DFT results

Q: What does r2SCAN give for intermetallic MoReOs [Ama2, #40]?
A: The magnetic moment per atom is 0.0 μB/atom.

Task: estimate the r2SCAN result for Mn$_{3}$Zn$_{3}$GeAs$_{2}$ [Amm2, #38].
Answer: magnetic moment per atom 0.4 μB/atom

Q: What does r2SCAN+U give for Fe2O(SO4)2(OH)·H2O [P1]?
A: The magnetic moment per atom is 0.0 μB/atom.

Task: estimate the r2SCAN result for the cesium nickel oxide Cs$_{5}$Ni$_{4}$O$_{9}$ [Imm2, #44].
Answer: magnetic moment per atom 0.0 μB/atom